Task: estimate the HISS result for Al2O3/GaN(0001) interface with a nearby oxygen vacancy (amorphous Al2O3 side of interface 1, 1.1 Å in, GaN Ga face (0001), bonded to 2 Al + 1 Ga) (remark: one site in one model; includes a wider rearrangement of the stack; a lower structure may be missing; the same calculation in HSE06 missed its lab check).
Answer: (+2/0) charge transition level above the VBM of GaN 3.02 eV

Q: What does TASK give for V_N near the Al0.25Ga0.75N/GaN(0001) interface, with the Al0.25Ga0.75N pseudomorphic (d = 1.0 Å into Al0.25Ga0.75N from interface 1, (0001) Ga-face of GaN abutting Al0.25Ga0.75N, NN: 4 Ga) (remark: one site in one model; one charge is only metastable; the same calculation in HSE06 missed its lab check)?
A: The (+2/+1) charge transition level above the VBM of GaN is -0.09 eV.

Q: What does HSE06 hybrid DFT give for an O vacancy near the interface of SiO2 on the polar faces of GaN (0.7 Å deep in a-SiO2 on Ga-face GaN (0001), interface 1, 2 Ga + 1 Si neighbours) (remark: one site in one model; this method missed its lab check)?
A: The (+2/0) charge transition level above the VBM of GaN is 1.76 eV, the E_CBM(GaN) − ε(+2/0) is 1.45 eV, the +2/0 CTL referenced to the VBM of amorphous SiO2 is 2.80 eV and the depth of the (+2/0) defect level below the conduction band edge of amorphous SiO2 is 4.67 eV.

Task: estimate the TASK result for an N vacancy near the interface of Si3N4 on the polar faces of GaN (N-face (000-1) GaN/a-Si3N4 interface 2, site 4.0 Å into the Si3N4, bonded to 3 Si) (remark: one site in one model; the defect moves or rebonds away from this site; the same calculation in HSE06 missed its lab check).
Answer: (+1/-1) charge transition level above the VBM of GaN 2.71 eV